Simulation summary

At the PBE0-D3(BJ)//ωB97X-D3(BJ) level, the gas-phase Al(CH3)2Cl + SiH2Cl2 ligand-exchange product complex before dissociation into Al(CH3)Cl2 and SiH2ClCH3 (spin-zero state) (remark: not checked against measurements) shows a 298 K enthalpy referenced to the isolated reactants of -119.5 kJ/mol.